{"compound": "LiTl2SnBr6", "space_group": "#14", "method": "r2SCAN+rVV10", "computed bandgap [eV]": 0.07}
{"compound": "CsAmPS4", "space_group": "#11", "method": "r2SCAN+rVV10", "computed bandgap [eV]": 0.41}
{"compound": "LiPbNpBr6", "space_group": "#163", "method": "r2SCAN+U", "computed bandgap [eV]": 2.72}
{"compound": "KHoS2", "space_group": "R-3m", "method": "HSE06", "remark": "4f levels left out", "computed bandgap [eV]": 3.23}
{"compound": "NaAsBr4", "space_group": "C2/c", "method": "HSE06", "computed bandgap [eV]": 3.50}
{"compound": "KLaMgS3", "space_group": "Pnma", "method": "HSE06", "computed bandgap [eV]": 3.61}
{"compound": "ScBi", "space_group": "#194", "method": "r2SCAN+rVV10", "computed bandgap [eV]": 0.00}
{"compound": "SrMn4F12", "space_group": "#229", "method": "HSE06", "computed bandgap [eV]": 0.00}